Simulation summary

compound; symmetry; system; method; remark; result
cubic Sc2O3; Ia-3; interstitial Mo; r²SCAN with HSE06 band edges; further charges may be stable; "(3+/2+) CTL above the VBM 2.89 eV; (3+/2+) CTL below the CBM 2.81 eV; (2+/1+) CTL above the VBM 2.90 eV; (2+/1+) CTL below the CBM 2.80 eV"
PtAg₆Au₅ intermetallic; C2/m, No. 12; -; r2SCAN; -; "platinum electric field gradient (Vzz) 4.20 ×10²¹ V/m²; ηQ(Pt) 0.21"
ScCo4Ga8; I4/mmm; -; r²SCAN + spin-orbit coupling; -; "magnetocrystalline anisotropy coefficient 0.22 MJ/m³; magnetic anisotropy energy (MAE) 0.060 meV per magnetic atom"
calcium niobium oxide (Ca₂NbO₄); Pbam, No. 55; -; r2SCAN; -; "⟨q_Bader⟩(Ca) 1.56 e; ⟨q_Bader⟩(Nb) 2.40 e; ⟨q_Bader⟩(O) -1.38 e"
BiF5; I4/m; Zr on Bi's site, in equilibrium with the phases into which the crystal would decompose; r²SCAN+rVV10 with HSE06 band edges; -; midgap formation energy 1.99 eV
ScZrFe₁₀ intermetallic; Pmmm, No. 47; -; r²SCAN + spin-orbit coupling; -; "Zr orbital magnetic moment (spin quantization axis along c) -0.020 Bohr magnetons; μ_orb of Zr (spins ∥ b) -0.020 Bohr magnetons"
KPbFeOF₆; P2₁/m, No. 11; -; r²SCAN+U; -; "⟨q_Bader⟩(K) 0.90 e; ⟨q_Bader⟩(Pb) 1.65 e; ⟨q_Bader⟩(Fe) 2.14 e; ⟨q_Bader⟩(O) -0.01 e; ⟨q_Bader⟩(F) -0.78 e"
monocalcium aluminate; P2₁/m, No. 11; Si on the Al site, site 2e at 0.84 0.25 0.89, in the growth that favours it most; r²SCAN with HSE06 band edges; further charges may be stable; midgap formation energy 0.61 eV
Sc₂Co₃Ru intermetallic; P6₃/mmc, No. 194; -; r²SCAN + spin-orbit coupling; -; "Sc orbital magnetic moment (spin quantization axis along c) -0.011 Bohr magnetons; Ru orbital magnetic moment (spin quantization axis along c) 0.052 Bohr magnetons; mL(Sc) with spins along the a direction -0.012 Bohr magnetons"
Rh4IrPt5; P-1; -; r2SCAN; -; "iridium electric field gradient (Vzz) 2.29 ×10²¹ V/m²; ηQ(Ir) 0.57; magnitude of CQ(Ir) 45.3 MHz; highest Ir NQR frequency 23.8 MHz"
CrIrPt2; P4/mmm; -; r2SCAN; -; "iridium electric field gradient (Vzz) -3.59 ×10²¹ V/m²; ηQ(Ir) 0.00"
barium strontium vanadium nitride (BaSrV₄N₈); P3̄1m, No. 162; -; r2SCAN; -; "rms thermal displacement of N atoms parallel to c at 298 K 0.093 Å; rms displacement of N perpendicular to c at 298 K 0.086 Å"
MnPd₁₂Sn₃ intermetallic; P4/mmm, No. 123; -; r²SCAN + spin-orbit coupling; -; "Mn orbital magnetic moment (spin quantization axis along c) 0.014 Bohr magnetons; mL(Mn) with spins along the a direction 0.015 Bohr magnetons"
La2RuSi2; C2/m; -; r2SCAN; -; "Drude plasma energy ħΩ_p 1.56 eV; RMS Fermi velocity 2.13 ×10⁵ m/s; ρλ 46.3 ×10⁻¹⁶ Ω m²; minimum plasma energy ħω_p 1.40 eV; maximum plasma frequency 1.68 eV; ρλ product along the best axis 42.0 ×10⁻¹⁶ Ω m²"
CuIn₂PSe₂; I4̄m2, No. 119; -; r²SCAN+rVV10; -; "rms thermal displacement of Cu atoms parallel to c at 298 K 0.153 Å; rms displacement of Cu perpendicular to c at 298 K 0.136 Å; rms thermal displacement of In atoms parallel to c at 298 K 0.115 Å; rms displacement of In perpendicular to c at 298 K 0.112 Å; rms thermal displacement of P atoms parallel to c at 298 K 0.109 Å; rms displacement of P perpendicular to c at 298 K 0.107 Å"
Sc₂IrAl₃ intermetallic; R3̄m, No. 166; 193Ir Mössbauer spectrum; r2SCAN; -; "Ir quadrupole splitting 0.80 mm/s; iridium electric field gradient (Vzz) 5.16 ×10²¹ V/m²; ηQ(Ir) 0.00"